Within LDA, monoclinic Sn4PtS10 (C2/m) is found to have a harmonic mean of the directional hole effective masses of 1.418 m_0. Within r2SCAN, orthorhombic FeCo4Pt6Cu (Pmm2) is found to have an enthalpy of formation of -0.2 eV atom⁻¹. Within HSE06, the tetragonal Mg2ScZn (100) surface (I4/mmm) (11.3 Å thick layer) is found to have a theoretical E_gap of 0.0 eV. Within r2SCAN, Se substituting for Sb (site 1 of 4) in Al6NAsSb4 (C2) (1 in 16) is found to have a ΔE_sub of -1.2 eV. The (100) surface of AuSn5Sb4 (I4/mmm) (8.5 Å film) was studied in r2SCAN (remark: doubtful), where its DOS near EF (about ±0.2 eV) equals 0.404 states/eV per atom. Within HSE06, AgIn2SbTe2 (Cmc21) is found to have an average volume per atom of 35 Å³/atom. A neutral Mg vacancy (7-fold site) in Mg8Pd2Sn3 (Cmmm) (26-atom cell) was studied in PBEsol, where its DOS near EF (about ±0.4 eV) equals 0.346 states/eV per atom. Within HISS, a (110)-cut slab of MgScRhPd (~11 Å thick, outermost Mg replaced by Cd) is found to have a WF of 4.1 eV. Within LDA, a neutral B-on-Se antisite (5-fold site) in Hf3BSe3 (P21/m) (28-atom cell, from the pure elements) (remark: doubtful: it includes the strain energy of another functional's geometry) is found to have an E_form of 4.8 eV. the trigonal Y2CF2 (11-20) surface (P-3m1) (5.4 Å thick layer) was studied in PBEsol, where its theoretical direct band gap equals 0.526 eV. orthorhombic Pd5AuCu8 (Amm2) was studied in LDA (remark: doubtful: it includes the strain energy of another functional's geometry), where its enthalpy of formation equals 0.0 eV atom⁻¹. Within PBEsol, a neutral interstitial B atom in monoclinic Pt2Cu3 (C2/m) (supercell of 30 atoms, under platinum-rich conditions) is found to have an E_form of 0.6 eV.